Calculated properties

| formula | symmetry | theory | remark | computed band gap [eV] | experimental value |
|---|---|---|---|---|---|
| AlNa3O4Rb2 | C2 | DFT-HSE06 | - | 4.1 | - |
| Cu4S4Zr | I-42m | DFT-HSE06 | - | 2.8 | - |
| Ba2I5Li | I4/mcm | DFT-HSE06 | - | 4.0 | - |
| MoO6Ra2Zn | Fm-3m | DFT-HSE06 | - | 3.6 | - |
| La3S3Sb | P213 | r2SCAN+rVV10 | - | 1.2 | - |
| Na2PtH6 | Fm-3m | DD-r2SCANH with spin-orbit coupling | - | 5.8 | - |
| BaCa2LaSi2 | P4/nmm | DFT-PBE | - | 0.0 | - |
| ClLaO4Sb2 | P4/mmm | DFT (LDA) | - | 0.6 | - |
| HfSSe | I4/m | r2SCAN+rVV10 | - | 1.1 | - |
| ClCuTe2 | P21/c | DFT-HSE06 | - | 1.2 | optical gap = 1.2 eV (single crystal, 298 K, spectral reflectance) |
| B6Ni2Tb | Immm | DFT-PBEsol | 4f levels left out | 0.0 | - |
| Na2Sn(OH)6 (disodium tin hexahydroxide) | R-3 | r2SCAN+rVV10 | - | 4.2 | - |